## short-circuited Rh(110)/Hf0.5Zr0.5O2(001)/Rh(110) capacitor with a polar Pca2_1 film, 8 cation planes thick, ordered alloy, fcc Rh strained to fit the film, abrupt single-domain model, polarization counted from cubic fluorite, polarized from bottom to top, with one O moved from the film's outermost layer into the electrode at the bottom interface, one per 79 Å², neutral cell
r2SCAN+rVV10 results
remark: not checked against measurements; the moved atom left the layer that it was put in
distance from the moved O to the nearest Hf (after relaxation): 2.97 Å